DFT results

crystal  symmetry  system  method  remark  surface energy [J/m²]
CaCs2Cl2I2  I4/mmm, tetragonal  (100) slab, 10.8 Å thin film  HSE06  -  0.17
W3RuIr2  P4/mmm  (101) surface, 10.7 Å film  TM  doubtful: it includes the strain energy of another functional's geometry  3.83
Ba2AuO4  I4/mmm  (001) surface, 12.9 Å film  HSE12s  doubtful: it includes the strain energy of another functional's geometry  0.52
α-AuTi  -  (100) slab, 5.0 Å thin film  HSE06  doubtful: it includes the strain energy of another functional's geometry  2.06
SnMgN2  I-42d, tetragonal  (110) slab, 5.1 Å thin film  PBEsol  -  1.75
In3Sr2Ba  P4/mmm, tetragonal  (101) slab, 7.7 Å thin film  optB88-vdW  doubtful: it includes the strain energy of another functional's geometry  0.72
Nb6CN2  P-31m, trigonal  (10-10) slab, 4.6 Å thin film  PET-OMat-S (machine-learned potential)  -  2.35
Ni2CoMo3Si3  Imm2, orthorhombic  (010) slab, 4.0 Å thin film  MS-B86bl  doubtful: it includes the strain energy of another functional's geometry  2.01
Ca2CuFeO3S  P4/nmm  (100) surface, 5.6 Å film  SevenNet-l3i5 (machine-learned potential)  -  0.71
LaHS2  P21/m, monoclinic  (010) slab, 13.2 Å thin film  HSEsol  doubtful: it includes the strain energy of another functional's geometry  0.56
HT-PtTiGe  -  (001) slab, 15.0 Å thin film  r2SCAN  -  2.05
AgCd2GaSe4  Cm  (010) surface, 8.4 Å film  HSE03  doubtful: it includes the strain energy of another functional's geometry  0.21